DFT results

According to r2SCAN, hafnium incorporated on the zinc sublattice (Hf<sub>Zn</sub>) in ordered Mg<sub>0.125</sub>Zn<sub>0.875</sub>Se [F-43m] (ordered-alloy cell, site 4b, Se coordination number 4, mean interatomic distance to these Se atoms 2.47 Å) has a shortest Hf–Se bond length, q = +2 of 2.52 angstrom, a magnitude of the Hf displacement from its lattice site for defect charge +2 of 0.03 angstrom, a shortest Hf–Se bond length, q = +1 of 2.57 angstrom and a magnitude of the Hf displacement from its lattice site for defect charge +1 of 0.01 angstrom.